Simulation summary

Ru(0001) surface with a 1/4 ML p(2×2) oxygen adlayer in hcp hollow sites, surface Ru atom (bonded to 9 Ru, and to O of the adsorbate; 1.2 Å below the adsorbate-free surface's top heavy atom; one of 3 alike) beside reacted MeSO3H (split into CH3O3S (on Ru) and H (on O)), adsorbate coverage of 0.99 per nm²
functional: r2SCAN+rVV10
remark: other products may be lower
shortest Ru–Ru bond length: 2.55 Å
Ru-Ru bond length (max): 2.78 Å
distance from surface Ru to the bonded O atom of the adsorbate: 2.26 Å